DFT results

tetragonal Mn2 Re1 Rh3 (No. 123), (001) face by PET-MAD (on structures that it relaxed, not DFT) -> dissociative adsorption barrier of gas-phase N₂ (MLIP, on MLIP-relaxed structures) 0.00 eV, dissociation barrier of adsorbed N₂ (MLIP, on MLIP-relaxed structures) 0.43 eV
Th2InGe2 (P4/mbm), (100) surface by RPBE -> E_ads(dissociated CH₄, adjacent fragments, RPBE) 0.33 eV